First-principles data

* RbMoF4 (P21/c), temperature: 300: Boltzmann equation in r2SCAN mean width of the phonons, as a share of their frequency, in r2SCAN at 300 K 6.5 %, share of the lattice thermal conductivity that is tunnelling between modes in r2SCAN at 300 K 58 %
* KHg2AlTe4 (C2221): Boltzmann equation in r2SCAN mean width of the phonons, as a share of their frequency, in r2SCAN at 300 K 8.2 %
* SnSi10N14 (P21/m, monoclinic), temperature: 300: Boltzmann equation in r2SCAN mean width of the phonons, as a share of their frequency, in r2SCAN at 300 K 0.4 %, share of the lattice thermal conductivity that is tunnelling between modes at 300 K by the Boltzmann equation in r2SCAN 1.13 %
* Pb3BiNiNb3O13 (Pc), temperature: 300: Boltzmann equation in r2SCAN mean width of the phonons, as a share of their frequency, in r2SCAN at 300 K 4.1 %, share of the lattice thermal conductivity that is tunnelling between modes in r2SCAN at 300 K 51 %
* CaFeN (P4/mmm), temperature: 300: Boltzmann equation in r2SCAN mean width of the phonons, as a share of their frequency, in r2SCAN at 300 K 0.7 %, share of the lattice thermal conductivity that is tunnelling between modes at 300 K by the Boltzmann equation in r2SCAN 0.25 %
* K2MgGeO4 (Pca21, orthorhombic), temperature: 300: Boltzmann equation in r2SCAN mean width of the phonons, as a share of their frequency, in r2SCAN at 300 K 9.4 %
* Cu6Mn2S5 (Cc), temperature: 300: Boltzmann equation in r2SCAN mean width of the phonons, as a share of their frequency, in r2SCAN at 300 K 5.9 %, share of the lattice thermal conductivity that is tunnelling between modes in r2SCAN at 300 K 29 %
* Zr6Ta2O17 (Ima2), temperature: 300: Boltzmann equation in r2SCAN mean width of the phonons, as a share of their frequency, in r2SCAN at 300 K 1.9 %, share of the lattice thermal conductivity that is tunnelling between modes in r2SCAN at 300 K 22 %
* Mn3Ta2O8 (I41/a, tetragonal), temperature: 300: Boltzmann equation in r2SCAN mean width of the phonons, as a share of their frequency, in r2SCAN at 300 K 17.1 %
* Pb8NiSi6O21 (R-3c, rhombohedral), temperature: 300: Boltzmann equation in r2SCAN mean width of the phonons, as a share of their frequency, in r2SCAN at 300 K 6.4 %, share of the lattice thermal conductivity that is tunnelling between modes in r2SCAN at 300 K 56 %
* RaMnO3 (P63/mmc, hexagonal), temperature: 300: Boltzmann equation in r2SCAN mean width of the phonons, as a share of their frequency, in r2SCAN at 300 K 1.5 %, share of the lattice thermal conductivity that is tunnelling between modes at 300 K by the Boltzmann equation in r2SCAN 0.94 %
* Cs3WO3N (P212121, orthorhombic), temperature: 300: Boltzmann equation in r2SCAN mean width of the phonons, as a share of their frequency, in r2SCAN at 300 K 23.4 %
* Sr3Mg3Mn2Pt4O18 (C2/m, monoclinic), temperature: 300: Boltzmann equation in r2SCAN mean width of the phonons, as a share of their frequency, in r2SCAN at 300 K 1.0 %, share of the lattice thermal conductivity that is tunnelling between modes at 300 K by the Boltzmann equation in r2SCAN 3.32 %
* LaMnBiO (P4/nmm, tetragonal), temperature: 300: Boltzmann equation in r2SCAN mean width of the phonons, as a share of their frequency, in r2SCAN at 300 K 1.8 %, share of the lattice thermal conductivity that is tunnelling between modes at 300 K by the Boltzmann equation in r2SCAN 2.00 %